DFT results

Calculations on a Hf-on-Cu substitution (HfCu) in chalcopyrite CuGaTe2 (1/8 substitution) with PBEsol (remark: doubtful: the moment doesn't fit the electron count, so bands are partly filled on this k-mesh) yield a total magnetization of the cell of 1.222 μ_B and a maximum site-projected spin moment of 0.361 μ_B.
With HSE06, we obtain for a neutral Ag monovacancy (VAg) in Ca-Pd-Ag compound Ca2Pd3Ag [P6_3/mmc] (36 atoms per supercell, pure elements as reference) (remark: doubtful: it includes the strain energy of another functional's geometry) a defect formation enthalpy ΔHf of 0.89 eV.
With PBEsol, we obtain for Cu4LaSb3O4S2Se2 [I4mm] a volume per atom of 15.8 Å^3/atom.
Calculations on an As-on-Te substitution (AsTe) in NaO2Rb5Te [P4/mmm] (1/4 substitution) with r2SCAN+D3(BJ) yield a substitution energy of 2.87 eV.
Calculations on Hf3Se4Te2 [C2/m] with rVV10 yield a lowest zone-centre optic mode frequency (negative when imaginary) of 48.06 cm-1.
With r2SCAN, we obtain for a nanosheet of niobium telluride NbTe3 [Cmcm] (1L nanosheet) an electron work function of 4.95 eV.
With AM05, we obtain for the (001) surface of V3Zn2N [P4132] (4.9 Å film) a calculated band gap of 0.00 eV.
Calculations on PtS3SnTe [Cm] with r2SCAN yield a DOS within ~0.4 eV of EF of 0.126 states/eV per atom.
With v2-sregTM, we obtain for a slab cut parallel to the (001) plane of cesium fluoride CsF2 (t ≈ 11 Å, outermost F atoms replaced with Br) an electron work function of 5.69 eV.
Calculations on the (0 1 0) facet of lanthanum oxide LaO2 [C2/m] (t_film = 6.1 Å) with HSE06 yield an average nearest-neighbor distance of 2.021 Å, a separation of the film's two opposite outermost atomic planes of 3.979 Å and a minimum distance between any two atoms of 1.457 Å.
With r2SCAN, we obtain for a neutral Cu-on-Ir antisite defect (CuIr) in La-Ir-Cu compound La2Ir2Cu [C2/m] (supercell of 30 atoms) a DOS within ~0.4 eV of EF of 0.592 states/eV per atom.
With HSE06, we obtain for PoTeY2 [P4/mmm] a volume per atom of 30.1 Å^3/atom.
With evGW0@r2SCAN, we obtain for a neutral As-on-Sb antisite defect (AsSb) (next to 4 In) in Al2As4In5Sb3 [Cm] (supercell of 28 atoms) a calculated largest energy gap near the Fermi level of 0.420 eV and a calculated highest occupied to lowest unoccupied eigenvalue gap of 0.420 eV.
Calculations on Cd3S3TeZn [P3m1] with HSE06 yield a unit-cell parameter a of 4.190 Å and a c of 13.83 Å.
With r2SCAN+D3(BJ), we obtain for a nanosheet of CNb2STe [P3m1] (thickness of 3 layers) an energy of cleavage of 0.65 J m⁻².
Calculations on a C-on-Ge substitution (CGe) in GeSiSn [I-4m2] (10% C doping) with B1WC yield a calculated largest energy gap near the Fermi level of 0.718 eV and a calculated highest occupied to lowest unoccupied eigenvalue gap of 0.718 eV.
With HSE06, we obtain for the V-Mo-Pt-Pd compound VMoPt12Pd2 [I4/mmm] a ΔHf of -0.28 eV per atom.
With MS0, we obtain for a vanadium-on-Cr substitution in Cr-Rh compound Cr2Rh [Fd-3m] (1/16 substitution) a substitution energy of -0.65 eV.
With PBEsol, we obtain for the Ti-Mo-W-Rh compound Ti8MoWRh6 [I4/mmm] a calculated band gap of 0.00 eV.
Calculations on GeMg4O8Si [P3m1] with SevenNet-0+D3(BJ) (machine-learned potential) yield a shear modulus (VRH average) of 63.46 GPa, an isotropic Young's modulus in the Voigt–Reuss–Hill (VRH) scheme of 160.4 GPa, a Γ-point frequency of the computational cell's topmost phonon branch of 942.9 cm-1, a mixing enthalpy with respect to P-3m1 Mg2SiO4 and P-3m1 Mg2GeO4 of -0.427 meV per atom, a Poisson's ratio (Hill) of 0.264 and a longitudinal sound velocity vl (polycrystalline) of 7.421 km/s.
Calculations on a neutral native H interstitial (H_i) in Ca2HN [Fd-3m] (supercell of 32 atoms) with r2SCAN yield a displacement d_max of the most displaced host atom of 0.409 Å.
Calculations on an Au-on-Cu substitution (AuCu) in Co-Ni-Cu compound CoNi2Cu [P4/mmm] (1/8 substitution) with PBEsol yield a substitution energy of 0.26 eV.
Calculations on the (1 0 0) facet of As2SeSiY4 [I-4m2] (t_film = 11.5 Å) with LDA yield a DOS within ~0.2 eV of EF of 0.190 states/eV per atom.
With SG4, we obtain for a neutral Bi vacancy in Ti3Bi [Pm-3n] (32-atom cell, Ti-rich) (remark: doubtful: it includes the strain energy of another functional's geometry) a defect formation enthalpy ΔHf of 3.50 eV.
With TM, we obtain for a neutral Sc monovacancy (VSc) in Sc-Pd-Ni compound ScPdNi4 [F-43m] (24 atoms per supercell, pure elements as reference) (remark: doubtful: it includes the strain energy of another functional's geometry) a defect formation enthalpy ΔHf of 5.54 eV.
With r2SCANh, we obtain for a neutral Hg-on-Zn antisite in Hg3ZnS2Se2 [Cmm2] (32-atom cell) a calculated largest energy gap near the Fermi level of 0.500 eV and a calculated highest occupied to lowest unoccupied eigenvalue gap of 0.500 eV.
Calculations on a neutral Ba monovacancy (VBa) (site 2 of 3) in Ba7BiO2Sb2 [I4/mmm] (supercell of 24 atoms) with HSE06 yield a DOS within ~0.4 eV of EF of 0.008 states/eV per atom.
Calculations on B substituting for Ge (site 2 of 2) in Ge2Si3C3 [Pm] (1 in 8) with PET-OMAD-S (machine-learned potential) yield a substitution energy of -0.19 eV.
With r2SCAN, we obtain for Mg substituting for Ni (site 1 of 2) in α-NiMoO4 [C2/m] (1 in 4) a total magnetization of the cell of 5.998 μ_B and a maximum site-projected spin moment of 1.653 μ_B.
Calculations on the vanadium boride VB3 [R-3m] with PBEsol yield a ΔHf of -0.54 eV per atom.
With PBEsol, we obtain for the Cr-Ir compound CrIr5 [Cmmm] a lowest zone-centre optic mode frequency (negative when imaginary) of 118.0 cm-1.
With r2SCAN+D3(BJ)+SOC, we obtain for the (11-20) facet of Ag-Au-Pd-Sn compound AgAuPdSn [P3m1] (t_film = 4.6 Å) an electron work function of 4.66 eV.